Simulation summary

PtIn4Ga (space group I4_1/amd); r2SCAN; average Bader volume of Pt: 25.9 Å3; average Bader volume of In: 22.7 Å3; average Bader volume of Ga: 21.6 Å3
MgPd2Sn (space group Fm-3m); r2SCAN; formation enthalpy: -0.7 eV per atom
Sr2PmPaS6 (space group P2_1/c); r2SCAN+rVV10; volume per atom: 27 Å^3/atom
CrCo5As (space group P4/mmm); r2SCAN; largest magnetic moment from the spin density integrated over an atomic sphere: 2.66 μ_B